{"compound": "TlBiIn₂I₆", "space_group": "No. 146", "method": "r2SCAN+rVV10", "V/N [A^3/atom]": 45.2}
{"compound": "Cu₂InSe₂S", "space_group": "No. 9", "method": "r²SCAN", "remark": "metallic, and in good metals electrons carry most of the heat", "B/G": 3.18, "v_l [km/s]": 4.25, "sound velocity v_T (shear mode) [km/s]": 2.00, "average speed of sound [km/s]": 2.25, "Debye temperature T_D [K]": 240, "minimum phonon thermal conductivity [W m-1 K-1]": 0.59}
{"compound": "FeSn2V3(PO4)6", "space_group": "P1", "method": "HSE", "largest magnitude of the magnetisation integrated over one Fe-centred atomic sphere [μ_B]": 4.01, "largest magnitude of the magnetisation integrated over one V-centred atomic sphere [μ_B]": 1.50, "largest magnitude of the magnetisation integrated over one O-centred atomic sphere [μ_B]": 0.11}
{"compound": "La6MnSn2S14", "space_group": "P3", "method": "r²SCAN", "electron effective mass in the ab plane [m₀]": 7.2, "electron effective mass along c [m₀]": 1.6}
{"compound": "C22H26Br2N2O2", "space_group": "P-1", "method": "r2SCAN+rVV10 shifted to the HSE06 gap", "energy at which direct absorption first reaches 1 per micrometre [eV]": 3.71, "calculated energy difference ΔE (absorption onset minus band gap) [eV]": 0.07, "energy at which direct absorption first reaches 10 per micrometre [eV]": 3.90, "α_direct at λ = 589 nm [per μm]": 0.00, "ideal solar cell efficiency η (thickness L = 0.5 μm, direct absorption) [%]": 0.5}
{"compound": "HfPtAu", "space_group": "No. 123", "method": "r²SCAN", "formation energy from the elements [eV atom⁻¹]": -0.94}
{"compound": "KCaBe2(BO3)2F", "space_group": "P-31c", "method": "r²SCAN", "mean net atomic charge of K from Bader analysis [e]": 0.87, "mean net atomic charge of Ca from Bader analysis [e]": 1.65, "mean net atomic charge of Be from Bader analysis [e]": 1.77, "mean net atomic charge of B from Bader analysis [e]": 2.41, "mean net atomic charge of O from Bader analysis [e]": -1.66, "mean net atomic charge of F from Bader analysis [e]": -0.92}
{"compound": "Na₂NpVO₆", "space_group": "No. 12", "method": "r²SCAN", "electron effective mass m_n* (density of states) [m₀]": 3.0, "effective density of states in the conduction band at 300 K [cm^-3]": 1.3e+20, "separation between the lowest conduction band and the next one of the same spin [eV]": 0.08, "hole effective mass [m₀]": 8.8, "DOS effective mass m*_DOS (holes) [m₀]": 14, "effective density of states for holes at T = 300 K [cm^-3]": 1.2e+21}
{"compound": "ZnNi₂O₃(O₂)", "space_group": "No. 12", "method": "r2SCAN+U", "stiffness coefficient c11 [GPa]": 107, "stiffness coefficient c12 [GPa]": 55.5, "stiffness coefficient c13 [GPa]": 33.1, "stiffness coefficient c22 [GPa]": 218, "stiffness coefficient c23 [GPa]": 40.2, "stiffness coefficient c33 [GPa]": 88.7}
{"compound": "LaTaON₂", "space_group": "No. 26", "method": "r2SCAN shifted to the HSE06 gap", "RI at 589 nm (along a)": 3.26, "refractive index n along [010] at λ = 589 nm": 2.85, "refractive index at 589 nm for light polarized along c": 2.96}
{"compound": "C20H28Cu3N4O16", "space_group": "P-1", "method": "HSE", "largest magnitude of the magnetisation integrated over one Cu-centred atomic sphere [μ_B]": 0.77}
{"compound": "Rb₃AcSb₂Se₆", "space_group": "No. 12", "method": "r2SCAN+rVV10", "mean net atomic charge of Rb from Bader analysis [e]": 0.78, "mean net atomic charge of Ac from Bader analysis [e]": 1.99, "mean net atomic charge of Sb from Bader analysis [e]": 1.07, "mean net atomic charge of Se from Bader analysis [e]": -1.08}
{"compound": "MnCo₅", "space_group": "No. 65", "method": "r²SCAN", "remark": "metallic, and in good metals electrons carry most of the heat", "B/G": 1.73, "v_l [km/s]": 6.24, "sound velocity v_T (shear mode) [km/s]": 3.57, "average speed of sound [km/s]": 3.97, "Debye temperature T_D [K]": 525, "minimum phonon thermal conductivity [W m-1 K-1]": 1.5}
{"compound": "Ag6AuGe", "space_group": "Amm2", "method": "r²SCAN", "Ag–Ag nearest-neighbor distance [angstrom]": 2.87, "Au–Ge nearest-neighbor distance [angstrom]": 2.87, "Ag–Au nearest-neighbor distance [angstrom]": 2.89, "Ag–Ge nearest-neighbor distance [angstrom]": 2.89}
{"compound": "Ti₂MnRu", "space_group": "No. 225", "method": "r²SCAN", "Ti 3d PDOS per atom integrated over occupied states": 2.9, "occupied Ti 3d band centre relative to E_F [eV]": -2.01, "Mn 3d PDOS per atom integrated over occupied states": 5.9, "occupied Mn 3d band centre relative to E_F [eV]": -1.65, "Ru 4d PDOS per atom integrated over occupied states": 7.4, "occupied Ru 4d band centre relative to E_F [eV]": -2.85}
{"compound": "NaCuTeSe₃", "space_group": "No. 11", "method": "r2SCAN+rVV10", "C_abs/V of a small sphere in water (400–700 nm) [μm²/μm³]": 10, "C_abs/V of a small sphere in water (700–1350 nm) [μm²/μm³]": 2.3}
{"compound": "Cu5Zn4Te3O18", "space_group": "C2/c", "method": "r²SCAN", "electron effective mass m_n* (density of states) [m₀]": 13, "effective density of states in the conduction band at 300 K [cm^-3]": 1.2e+21, "separation between the lowest conduction band and the next one of the same spin [eV]": 0.00, "hole effective mass [m₀]": 11, "DOS effective mass m*_DOS (holes) [m₀]": 9.1, "effective density of states for holes at T = 300 K [cm^-3]": 6.9e+20}
{"compound": "C₁₀H₈Br₂CdCl₂N₂", "space_group": "No. 14", "method": "r2SCAN+rVV10", "V/N [A^3/atom]": 12.8}
{"compound": "Ti₃TaC₂N₂", "space_group": "No. 166", "method": "r²SCAN", "optical reflectivity R at 450 nm [%]": 28, "optical reflectivity R at 550 nm [%]": 30, "optical reflectivity R at 633 nm [%]": 43, "optical reflectivity R at 650 nm [%]": 47}
{"compound": "Ba₂Ge₅Si₃O₁₈", "space_group": "No. 174", "method": "r²SCAN", "stiffness coefficient c11 [GPa]": 197, "stiffness coefficient c12 [GPa]": 71.5, "stiffness coefficient c13 [GPa]": 89.0, "stiffness coefficient c33 [GPa]": 245, "stiffness coefficient c44 [GPa]": 56.5}
{"compound": "C20S2F14", "space_group": "C2/m", "method": "HSE", "calculated minimum direct band gap [eV]": 2.71, "calculated E_g (with SOC) [eV]": 2.68}
{"compound": "Mg4AuIn3", "space_group": "P4/mmm", "method": "r²SCAN", "Au 5d PDOS per atom integrated over occupied states": 9.8, "occupied Au 5d band centre relative to E_F [eV]": -5.22, "In 5s PDOS per atom integrated over occupied states": 1.5, "occupied In 5s band centre relative to E_F [eV]": -5.40, "In 5p PDOS per atom integrated over occupied states": 2.8, "occupied In 5p band centre relative to E_F [eV]": -3.00}
{"compound": "Li₂CuAl₂", "space_group": "No. 166", "method": "r²SCAN", "V/N [A^3/atom]": 13.7}
{"compound": "Tm5Co4Ge10", "space_group": "P4/mbm", "method": "r²SCAN", "electric field gradient V_zz at Co [×10²¹ V/m²]": 3.22, "η_Q(Co)": 0.56, "abs(C_Q) for Co [MHz]": 32.7, "highest nuclear quadrupole resonance frequency of cobalt [MHz]": 6.77}